r²SCAN gives the (10-11) ZrNb₂Fe₅ surface (space group R3m) a surface energy of 2.50 J/m2.
r2SCAN+U gives the (120) manganese metasilicate clinopyroxene surface a surface energy of 1.02 J/m2.
r²SCAN gives the (310) LuCo₂Zn₄ surface (space group I4/mmm) a surface energy of 1.58 J/m2.
r²SCAN gives the (221) Nb₆NiCu surface (space group Pm-3) a surface energy of 2.45 J/m2.
r²SCAN predicts that the (0001) MnFeAl surface (space group P6₃/mmc) (remark: perhaps lowered by a distortion) has a surface energy of 1.91 J/m2.
r²SCAN gives the (110) MgPd₄Pt₃₅ surface (space group I4/m) a surface energy of 2.09 J/m2.
r²SCAN predicts that the (112) niobium phosphide surface (space group I4₁md) has a surface energy of 2.21 J/m2.
r2SCAN+rVV10 gives the (010) ZnVS₃ surface (space group C222₁) a surface energy of 0.19 J/m2.
r²SCAN gives the (10-11) Y₂Mn₃Ge surface (space group R-3m) a surface energy of 1.53 J/m2.
r2SCAN+U predicts that the (100) Pr₂NiO₄ surface (space group P4₂/ncm) has a surface energy of 1.19 J/m2.
r2SCAN+rVV10 gives the (0001) Mn₅TeCl₉ surface (space group P-3m1) a surface energy of 0.11 J/m2.
r²SCAN gives the (103) surface of Co3Ga (space group P4/mmm) a surface energy of 2.01 J/m2.
r2SCAN+U predicts that the (0001) surface of BiFe2CrO6 (space group R3) has a surface energy of 0.61 J/m2.
r²SCAN predicts that the (112) MgAu surface (space group I4₁/amd) has a surface energy of 0.95 J/m2.
r²SCAN gives the (110) Ca₂AuRuO₆ surface (space group Imma) a surface energy of 0.93 J/m2.
r²SCAN gives the (107) surface of MnPt2 (space group I4/mmm) a surface energy of 1.78 J/m2.
r²SCAN predicts that the (310) Fe₃CoAl₄ surface (space group Cmmm) has a surface energy of 2.29 J/m2.
r²SCAN predicts that the (10-12) Hf₂ZrNi₉ surface (space group P6₃/mmc) (spin polarization neglected) has a surface energy of 2.57 J/m2.
r²SCAN gives the (001) Mn₂Fe₅ surface (space group P-1) a surface energy of 2.22 J/m2.
GGA-PBEsol predicts that the (131) VCo₃Pd₂ surface (space group C2/m) has a surface energy of 2.00 J/m2.
r²SCAN predicts that the (100) calcium acetylide surface (space group P4₂/mnm) has a surface energy of 0.22 J/m2.
r2SCAN+rVV10 gives the (100) CuFe₂O₂F₄ surface (space group P4₂/mnm) a surface energy of 1.14 J/m2.
r²SCAN predicts that the (111) surface of Mn2CuAl (space group Fm-3m) has a surface energy of 1.91 J/m2.
r²SCAN gives the (100) TcMn₂Fe surface (space group Pmmm) a surface energy of 2.29 J/m2.